* Si(100)-p(2×2), bare, with buckled dimers, reaction AlCl3 → AlCl2* + Cl* (dissociative adsorption), calculated in a cell of 1.18 square nanometers: HSE06-D3(BJ)//r2SCAN+rVV10 (remark: its k-points omit Γ, so the gap may be too wide; the saddle may be that of another motion) calculated thin-slab E_g at the TS including surface states 0.81 eV
* clean GaP(110) surface, etch step *PH2 + *PH → *P + PH3(g) (PH3 forming from PH2 and a neighbouring PH; once the site has reacted with 3 HCl), computational cell spanning 1.25 nm² in the surface plane: HSE06-D3(BJ)//r2SCAN+rVV10 (remark: its k-points omit Γ, so the gap may be too wide; the initial surface may have a lower form) calculated pre-reaction bandgap of the thin slab with surface states 2.27 eV, slab valence band maximum (VBM) including surface states, relative to vacuum, before reaction -6.62 eV, lowest unoccupied level of the slab relative to the vacuum level before reaction -4.35 eV
* Zn-Te bond breaking by OH⁻(aq) in ZnTe modeled as a Zn(OH)(H2O)2-TeH cluster, hydrolysis reaction, 3 additional explicit waters, etchant concentration 1 mol/L: PBE0-D3(BJ)/SMD//B3LYP-D4 (remark: this method missed its lab check; the change with temperature is unreliable; the metal has fewer neighbors than in many solids, so may react far more easily than its film; the metal may hold too few waters; ωB97M-V's barriers on metals are below measured ones) log10(k_Eyring/s⁻¹) per bond at 80 °C with 1 mol/L etchant 6.3
* pristine Cu(111), surface Cu atom (bonded to 9 Cu, and to N of the adsorbate; 0.1 Å above the adsorbate-free surface's top heavy atom; one of 3 alike) beside the adsorbed product of the step NMe2* → NMe* + CH3* (earlier: NMe2 is adsorbed alone), coverage 1.14 × 10¹⁴ cm⁻²: RPBE ΔSCF on r2SCAN+rVV10 geometries (remark: its lab check passed, but had no case like this; the product may have lower forms) Cu 2p3/2 core-level binding energy (CLBE, Fermi-level reference, aligned to one measured peak) 932.60 eV, XPS chemical shift of Cu 2p3/2 from the substrate component -0.21 eV